YBi2F11 (Ibam, orthorhombic) | DFT-r2SCAN | mean Bader charge (Y): 2.46 e | mean Bader charge (Bi): 2.66 e | mean Bader charge (F): -0.71 e
LaBi2O4Cl (P4/mmm, tetragonal) | DFT-r2SCAN | mean Bader charge (La): 2.18 e | mean Bader charge (Bi): 1.89 e | mean Bader charge (O): -1.30 e | mean Bader charge (Cl): -0.78 e